DFT results

At the DFT-HSE06 level, CeOI (#129) shows a computed Eg (direct) of 3.27 eV.
According to DFT-r2SCAN, LaTaNbIr2 (#119) has a Vzz(Ir) of -21.1 ×10²¹ V/m², an iridium electric field gradient (EFG) asymmetry parameter of 0.18, a size of the Ir NMR quadrupolar coupling CQ of 416 MHz and a max. NQR freq. (Ir) of 209 MHz.
At the HSE06 with spin–orbit coupling level, the junction between In0.125Al0.375Ga0.5N and In0.1875Al0.8125N, strained to ZnO (0001) (remark: this method failed a lab check: barrier for holes) shows a band offset VBM(first layer) − VBM(second layer) of 0.168 eV.
At the r²SCAN with spin–orbit coupling level, NbNiSi2 (P4/nmm) shows a MAE per unit volume of 0.33 MJ/m³ and a magnetic anisotropy energy (MAE) of 0.11 meV per magnetic atom.
At the DFT-r2SCAN level, LaYPt2Ge4 (#71) shows a Vzz(Pt) of -7.24 ×10²¹ V/m² and a platinum electric field gradient (EFG) asymmetry parameter of 0.73.
According to r²SCAN+rVV10 with HSE06 band edges, monolayer Bi2Te3 on Cu(111) (remark: this method failed a lab check: a barrier's change between two contacts, against spectra) has a φBn of -0.978 eV and a φBp of 1.415 eV.
At the r²SCAN with spin–orbit coupling level, conduction electrons in LiAs (#14) (remark: The undoped crystal's own electrons and holes change the coefficient by 10 μV/K or more up to 10¹⁸ per cm³ at 600 K and up to 10¹⁹ at 900 K, and the second set's often at heavier doping and lower temperature too. Those values hang on the gap, and on giving electrons and holes the same relaxation time. r2SCAN usually makes a gap too narrow. HSE06 gives these bands a gap of 0.98 eV) shows a highest power factor normalised by the relaxation time at 900 K of 38 ×10¹⁰ W/(m K² s).
At the r²SCAN+rVV10 level, Ba2IrZnN (P4/mmm) shows a size of the Ir NMR quadrupolar coupling CQ of 1096 MHz and a max. NQR freq. (Ir) of 548 MHz.